DFT results

DFT-HSE06 run on NiV2O6 (Cmmm) finished: magnetic moment = 0.22 μB per atom
DFT-r2SCAN run on AlNi3U2 (P63/mmc), uniaxial [11-20] strain of +2.4% finished: magnetic moment = 0.56 μB per atom
DFT-HSE06 run on MnB4 (Immm) finished: magnetic moment = 0.15 μB per atom
TASK run on FeMn3B3C (Pm), +0.8% equibiaxial strain in (001) finished: magnetic moment = 1.20 μB per atom
DFT-HSE06 run on CoAgI4 (C2) finished: magnetic moment = 0.00 μB per atom
PBEsol+SOC run on MnC2N2S2 (C2/m), uud spin arrangement finished: magnetic moment = 0.24 μB per atom
DFT-PBEsol run on CuMn3 (Pmmn), uniaxial [001] strain of -0.75% (remark: doubtful) finished: magnetic moment = 0.22 μB per atom
DFT-PBEsol run on Cd4CuO5 (I4/m) finished: magnetic moment = 0.11 μB per atom